DFT results

At the DFT-LDA level, Si (remark: without LO-TO splitting) shows a maximum zone-center phonon frequency (no LO-TO splitting) of 520 cm^-1. In the lab, it shows a highest zone-centre phonon of 520 cm⁻¹ (Raman scattering).

At the MACE-MPA-0+D3(BJ) (machine-learned potential) level, Sn<sub>3</sub>GeO<sub>8</sub> (Cmmm, #65) shows an average volume per atom of 11.6 Å³/atom.

At the GW (G0W0@PBE) level, alpha-quartz BeF2 (P3121) shows a calculated electronic band gap of 12.95 eV.

According to GGA-PBE, GeSi2C2 (Imm2) has a density of states within about 0.2 eV of the Fermi energy of 0.168 states/eV per atom.

According to HSE06@PBE, In<sub>3</sub>Cl<sub>2</sub>I (P-6m2, #187) has a calculated E<sub>g</sub>^dir of 1.653 eV.

At the DFT-LDA level, Pb<sub>3</sub>Cs<sub>4</sub>GeBr<sub>12</sub> (Im-3m, #229) (remark: doubtful: it includes the strain energy of another functional's geometry) shows an E<sub>form</sub> of -1.47 eV atom⁻¹.

According to B3LYP, CeSrO<sub>3</sub> (P3m1, #156) has a calculated E<sub>g</sub>^dir of 3.769 eV.

At the PBE+D3(BJ) level, CuAsBr<sub>4</sub> (C2/m, #12) (at a pressure of 1.5 GPa) shows a lowest q = 0 optical phonon frequency ν<sub>opt</sub> (minus sign if imaginary) of -38.25 cm^-1.

According to GGA-PBEsol, Al<sub>3</sub>InO<sub>6</sub> (Pm, #6) (remark: doubtful) has a directional harmonic mean hole mass ⟨1/m<sub>h</sub>*⟩⁻¹ of 2.538 m_e.

According to optB86b-vdW, a 2D sheet of WTe<sub>2</sub> (+0.5% in-plane biaxial strain) has an ionization potential (IP) of 4.88 eV.

At the GGA-PBE level, Pt<sub>3</sub>PdGe<sub>4</sub> (Pm, #6) shows a mass per unit volume of 12.13 g/cm3, an average nearest-neighbor distance of 2.512 Å, a lattice parameter a of 5.821 Å, a b lattice parameter of 3.725 Å, a lattice parameter c of 6.204 Å and a lattice parameter β (conventional cell) of 90.08 °.

At the PBE+D3(BJ) level, GaIn<sub>3</sub>Se<sub>2</sub>S<sub>2</sub> (P3m1, #156) ((0001) biaxial strain, ε = -1.5%) shows a lattice parameter a of 3.828 Å, a lattice parameter c of 16.44 Å, a mass per unit volume of 5.064 g/cm3, an average nearest-neighbor distance of 2.539 Å, a minimum first-shell distance around Se of 2.496 Å and a longest Se bond length in the first coordination shell of 2.619 Å.

At the SevenNet-0 (machine-learned potential) level, Hg<sub>3</sub>SeTe<sub>2</sub> (I-4m2, #119) shows an average volume per atom of 35.0 Å³/atom.

At the GGA-PBEsol level, Ge<sub>5</sub>SiN<sub>8</sub> (R-3m, #166) (uniaxial [1-100] strain of -3.6%) (remark: doubtful) shows a directional harmonic mean hole mass ⟨1/m<sub>h</sub>*⟩⁻¹ of 0.782 m_e.

At the GGA-PBE level, PdPt<sub>6</sub>Li (P4/mmm, #123) (uniaxial [001] strain of -1%) shows an average volume per atom of 15.0 Å³/atom.

According to rSCAN, In<sub>2</sub>Mg<sub>2</sub>O<sub>5</sub> (P6<sub>3</sub>/mmc, #194) (remark: doubtful) has a directional harmonic mean hole mass ⟨1/m<sub>h</sub>*⟩⁻¹ of 3.602 m_e.

According to SCAN, PtHfSe<sub>4</sub> (P2/m, #10) (remark: doubtful: it includes the strain energy of another functional's geometry) has an E<sub>form</sub> of -0.89 eV atom⁻¹.

At the HSE06@PBE level, AlPS2Te2 (C2) shows a calculated electronic band gap of 1.21 eV.

According to optB88-vdW, NbS<sub>2</sub> (P-3m1, #164) ((0001) biaxial strain, ε = +2%) has a calculated electronic band gap of 0.00 eV. In experiments on unstrained NbS2 (2H, P63/mmc), the band gap is 0 eV (a metal, no gap).

According to DFT-LDA, WMoP2I2 (Pmc21) (+1% uniaxial strain along [001]) has a density of states within about 0.4 eV of the Fermi energy of 0.594 states/eV per atom.

According to r2SCAN+rVV10, Ge<sub>5</sub>Sn<sub>3</sub> (P3m1, #156) (uniaxial ε_[0001] = -3.6%, ε<sub>⊥</sub> = 0) has a calculated electronic band gap of 0.00 eV.

At the BLYP level, MoWN<sub>2</sub> (P-6m2, #187) shows a density of states within about 0.2 eV of the Fermi energy of 0.616 states/eV per atom and a mean magnitude of the group velocity on the Fermi surface of 5.615 10⁵ m/s.

At the GGA-PBEsol level, Ti<sub>3</sub>GeO<sub>8</sub> (Cm, #8) ((100) biaxial strain, ε = +1.5%) shows an average volume per atom of 11.3 Å³/atom.

According to EAM (force field), Cu<sub>3</sub>Ni (R-3m, #166) has an average volume per atom of 11.6 Å³/atom.

At the r²SCAN level, TiZr<sub>2</sub>HfO<sub>8</sub> (C222, #21) shows a calculated electronic band gap of 3.43 eV.

According to SevenNet-l3i5 (machine-learned potential), RbCs<sub>2</sub>Br<sub>3</sub> (I4/mmm, #139) has a lowest q = 0 optical phonon frequency ν<sub>opt</sub> (minus sign if imaginary) of 14.23 cm^-1.

According to MACE-MPA-0 (machine-learned potential), In<sub>2</sub>CdGeO<sub>6</sub> (P-6m2, #187) has an average volume per atom of 13.8 Å³/atom.

According to MACE-MPA-0 (machine-learned potential), LuY<sub>3</sub>Si<sub>6</sub>N<sub>8</sub>O<sub>6</sub> (Cm, #8) has an average volume per atom of 11.9 Å³/atom.

At the r²SCAN level, BaCaHf2O6 (Pm) (on the lattice of BaCaTi2O6) shows a CBM effective mass of 0.54 m_e.

At the GGA-PBEsol level, NbTi<sub>2</sub>Hf<sub>2</sub>N<sub>5</sub> (Imm2, #44) shows a mass per unit volume of 9.777 g/cm3, an average nearest-neighbor distance of 2.166 Å, a lattice parameter a of 3.091 Å, a b lattice parameter of 4.372 Å, a lattice parameter c of 15.48 Å and an average distance from the Nb site to its 6 nearest neighbors of 2.202 Å.

At the DFT-LDA level, Al<sub>4</sub>PAsSb<sub>2</sub> (I-4, #82) (remark: doubtful) shows an average high-frequency dielectric constant of 10.67 and a direction-averaged n(0) of 3.267.

According to GGA-PBE, orthorhombic FeS<sub>2</sub> ((001) biaxial strain, ε = -1.5%) has a strain energy per atom of 7.126 meV per atom and an average in-plane stress (σ<sub>xx</sub> + σ<sub>yy</sub>)/2 (tensile > 0) of -5.533 GPa.